Calculated properties

We ran r²SCAN on double perovskite La2MnTiO6 (remark: with a line 86% as strong at 203 cm⁻¹) and found that its strongest infrared line is 348 cm⁻¹.
When pyrophanite (manganese titanate) [R-3] is calculated with r²SCAN+U (remark: with a line 82% as strong at 509 cm⁻¹), the strongest infrared line is 289 cm⁻¹.
We ran r²SCAN+U on Cu6CrO8 [Fm-3m] and found that its strongest infrared line is 448 cm⁻¹, its strength of the strongest infrared line is 3916 km/mol per formula unit, its strength per volume of all the infrared lines is 41.53 km/mol per Å³, its share of the strongest infrared line in the strength of all is 51 % and its highest vibration at Γ, without the longitudinal shift is 631 cm⁻¹.